| Formula | Symmetry | Case | Functional | Remark | Effective mass of electrons [m_0] |
|---|---|---|---|---|---|
| ordered AlP₀.₇₅As₀.₂₅ | P3m1, No. 156 | - | revTPSS | - | 0.33 |
| Ga₅In₃S₄Se₄ | Pm, No. 6 | atomically thin sheet, 1L | r2SCAN+D3(BJ) | - | 0.26 |
| Ac₄Cl₁₆Cs₃K | R3̄m, No. 166 | - | r2SCAN | - | 1.04 |
| Al₄As₄GaInSb₂ | Cm, No. 8 | - | r2SCAN | - | 0.09 |
| F₄Zr | Ccce, No. 68 | atomically thin sheet, 1L | rVV10 | - | 2.65 |
| Ag₄Ba₂Ca₂F₄STe₃ | I4mm, No. 107 | - | PBEsol+D3(BJ) | - | 0.24 |
| Ge₄N₄OS | Cm, No. 8 | - | r2SCAN | - | 0.29 |
| BiInF6 | R-3 | - | LDA | - | 0.62 |
| Sc2InGa2N5 | C2/m | - | r2SCAN | doubtful | 1.35 |
| Ca₄GeO₈Si | Cmmm, No. 65 | - | r2SCAN | - | 0.48 |
| CaO₈Ti₂W | C2/m, No. 12 | - | PBEsol | doubtful | 1.35 |
| BiKSSe | R3m, No. 160 | - | rMS-RPBEl | - | 0.23 |
| HgZnS2 | Pna21 | - | r2SCAN | - | 0.12 |
| O₃SiZn | Amm2, No. 38 | - | PBEsol+D3 | - | 0.41 |
| Ba₂Pb₃SnTe₆ | Cm, No. 8 | - | r2SCAN | - | 0.21 |
| I₆Li₂Te | R3̄, No. 148 | atomically thin sheet, 2-layer-thick film | HSE12s | doubtful | 3.85 |
| OS₂Sr | Aea2, No. 41 | - | r2SCAN | - | 0.93 |
| BrH₃O | R3m, No. 160 | atomically thin sheet, 2-layer-thick film | HSE06+D3 | - | 0.51 |
| Cs₂Te₃ | Cmc2₁, No. 36 | - | PBEsol | - | 0.58 |
| Se₂Zr | P6₃mc, No. 186 | atomically thin sheet, 3-layer-thick film | TASK | - | 0.43 |
| As₂FePtZr₂ | I4̄2d, No. 122 | - | PBEsol | - | 0.37 |
| Hf2SSe3 | P21/m | - | LDA | doubtful | 0.47 |
| NaYTl2Cl6 | R-3 | - | r2SCAN | - | 0.69 |
| Na2Sb2Se3S | Pm | - | TASK | - | 0.27 |
| Hf₂S₅SeSn | Cm, No. 8 | - | r2SCAN+D3(BJ) | - | 0.53 |
| RaAg2SnS4 | I222 | - | SCAN+rVV10 | - | 0.29 |
| BrCuI₂ | P2₁/m, No. 11 | - | PBEsol+D3 | - | 1.65 |
| IrSbTe | P2₁3, No. 198 | - | PBEsol | - | 0.58 |
| Al₂BrITe₂ | P1, No. 1 | - | r2SCAN+rVV10 | - | 0.39 |
| BiCaIO₂ | Cmcm, No. 63 | - | LDA | - | 0.52 |
| ilmenite-type Cl₃MnNa | - | - | SCAN | - | 4.45 |
| ordered Ba₀.₈Ca₀.₂F₂ | I4/m, No. 87 | - | r2SCAN+SOC | - | 0.53 |